Computed values

Ti incorporated on the Ga sublattice (Ti_Ga) in As1 Ga1 (charge +1, atom: As with 1 Ti at 2.47 Å and 3 Ga at 2.49 Å, 2.5 Å from the defect) was studied in DFT-r2SCAN, where its Bader charge of As (ground state) equals -0.86 e and its change in the Bader charge of As (from the perfect crystal) equals -0.19 e.